Formula	Case	Method	Remark	Work function [eV]
Nb2Se2STe	two-dimensional crystal, uniaxial ΔL/L_0 = +1% along the in-plane direction orthogonal to a shortest lattice vector	GGA-PBE	doubtful	5.23